DFT results

| Compound | Symmetry | Case | Functional | Remark | E$_{surf}$ [J m⁻²] |
|---|---|---|---|---|---|
| Be8Cd8Sn16SbP31 | P1 | (011) surface | DFT-r2SCAN | - | 0.8 |
| ScGa$_{15}$Al$_{16}$As$_{32}$ | I$\bar{4}$2m | (103) face | DFT-r2SCAN | may be polar | 1.1 |
| Ti$_6$ON$_2$ | P4$_2$/mnm | (112) face | r2SCAN+rVV10 | - | 2.7 |
| LaPd$_2$Al$_2$ | P4/nmm | (104) face | DFT-r2SCAN | - | 1.3 |
| wurtzite-stannite Cu$_2$HgGeS$_4$ | Pmn2$_1$ | (010) face | DFT-r2SCAN | - | 0.2 |
| YTa$_2$N$_4$ | Cmcm | (130) face | DFT-r2SCAN | - | 1.4 |
| Na$_2$MnCr$_2$O$_6$ | C2/m | (001) face | r2SCAN+U | may be polar | 1.8 |
| B1 CsI | - | (311) face | r2SCAN+rVV10 | - | 0.2 |